First-principles data

According to PBEsol ΔSCF on r2SCAN+rVV10 geometries, a Ga atom (in C4H10Ga; bonded to 2 C, and to 2 Cl of the surface) of reacted GaEt3 (split into C4H10ClGa (with Cl from the slab, on Cl) and C2H5 (on Ge)) on chlorine-passivated Si$_{0.5}$Ge$_{0.5}$(100)-2×1 surface (one Cl on each dimer atom) (0.82 nm⁻² coverage) (remark: its lab check passed, but had no case like this; one random arrangement of the alloy; its calibration, in a metal, may not carry over; other products may be lower) has a binding energy E$_b$ of the gallium 2p3/2 level with respect to the vacuum level of the surface without adsorbates (calibrated to one measured line) of 1122.60 eV.
According to RPBE//rev-vdW-DF2, the reaction Ru(tmm)(CO)3* → Ru(CH2C(CH)CH2)(CO)3* + H* on Al-terminated RuAl(100) precovered with 6.2 CH3 per nm² (1.61 nm² cell, tmm: trimethylenemethane) (remark: the barrier may be too high, as the path starts above the reactants' lowest state; the barrier may be too low, as DFT didn't follow the whole path; the reactant is unbound in this method, so this means little) has a forward barrier E$_a$,fwd, referenced to the adsorbed reactant of 2.58 eV.
According to DFT-r2SCAN, an O atom (bonded to 3 Ga at 1.86 to 1.99 Å) in amorphous InGaO_x (In/Ga = 1/5) (quenched structure 3, no defects) (remark: such values missed their lab check; a learned potential made the glass) has a nuclear quadrupole coupling constant C_Q of ¹⁷O of 5.36 MHz and a η (EFG) of 0.39.
According to G0W0@ωB97X-D3(BJ)//ωB97X-D3(BJ), gaseous Rh(chd) (name: (1,3-cyclohexadiene)rhodium) (remark: not checked against measurements) has an ionization energy of occupied level 1, counted from the highest, degenerate levels grouped of 5.9 eV, an ionization energy of occupied level 2, counted from the highest, degenerate levels grouped of 6.9 eV, an ionization energy of occupied level 3, counted from the highest, degenerate levels grouped of 7.3 eV, an ionization energy of occupied level 4, counted from the highest, degenerate levels grouped of 7.5 eV, an ionization energy of occupied level 5, counted from the highest, degenerate levels grouped of 7.8 eV and an ionization energy of occupied level 6, counted from the highest, degenerate levels grouped of 7.9 eV.
At the rev-vdW-DF2//r2SCAN+rVV10 level, the reaction O-Ta(NMe2)4* + H2S → O-Ta(NMe2)3(SH)* + HNMe2 (co-reactant's ligand exchange; following O-H* + Ta(NMe2)5 → O-Ta(NMe2)4* + HNMe2; the grafted Ta is bonded to one O of the surface) on α-cristobalite SiO2(101) with 4.9 single silanols per nm² (1.63 nm² cell) (remark: r2SCAN+rVV10 missed its lab check on barriers; a lower path may exist) shows an energy barrier relative to the adsorbed reactants of 0.12 eV, an E$_{TS}$ relative to the separated reactants of -0.28 eV, a reverse activation energy relative to the adsorbed products of 0.85 eV and an overall barrier for reaction and desorption, taken as the largest uphill energy difference from any earlier to any later state of 0.71 eV.
According to DD-r2SCAN, the carbon–vacancy complex (C$_{N}$–v$_{O}$) in orthorhombic disilicon dinitride oxide in No. 36 (lowest-energy configuration for each charge state) (remark: not checked against measurements) has a relaxation volume in charge state -1 with the Fermi level at the valence band maximum of -1.0 Å^3, a relaxation volume ΔV$_{rel}$ of the -1 charge state, Fermi energy at the conduction band edge of -11.1 Å^3, a strain derivative of the defect formation energy, dE_f/dε, for biaxial tension in the (001) plane, q = -1, E$_F$ at the VBM of 122 meV/% and a dE^f/dε under [100] uniaxial tension, charge state -1, E$_F$ = E$_V$ of 132 meV/%.
At the r2SCAN ΔSCF on r2SCAN+rVV10 geometries level, a surface Rh atom (bonded to H and 9 Rh; level with the adsorbate-free surface's top heavy atom; one of 2 alike) beside the adsorbed product of the step OMe* → H2C=O* + H* (earlier: OMe is adsorbed alone) on clean Rh(111) (1.01 nm⁻² coverage) (remark: the product may have lower forms) shows an E$_B$(Rh 3d5/2) (E$_F$ = 0, calibrated to one experimental line) of 306.81 eV, an E$_B$(Rh 3d5/2) − E$_B$(substrate Rh 3d5/2) of -0.41 eV, an initial-state part of BE(Rh 3d5/2) − BE(substrate Rh 3d5/2) of -0.46 eV and a Rh 3d5/2 core-level shift from the substrate line (final-state part only) of 0.05 eV.
At the HSE06 on r2SCAN geometries level, an O atom (bonded to 3 In; 3.10 Å from the defect) at an O vacancy (charge 0; the missing O was bonded to 3 In and 1 Zn; nearest metals In at 1.6 Å, In at 2.1 Å, In at 2.4 Å, Zn at 2.7 Å and In at 3.7 Å) in amorphous InZnO_x (In/Zn = 2/1) (remark: such values missed their lab check; a learned potential made the glass; it may ionize in a larger cell) shows a nuclear quadrupole coupling constant C_Q of ¹⁷O of 4.09 MHz.